First-principles data

Task: estimate the LDA result for triclinic YTaBr3Cl5 (P1, #1).
Answer: mixing energy relative to YTaCl8 and YTaBr8 in the P2 structure -2.234 meV atom⁻¹

Q: What does PBE+D3(BJ) give for triclinic YTaBr5Cl3 (P1, #1)?
A: The mixing energy relative to YTaCl8 and YTaBr8 in the P2 structure is 3.403 meV atom⁻¹.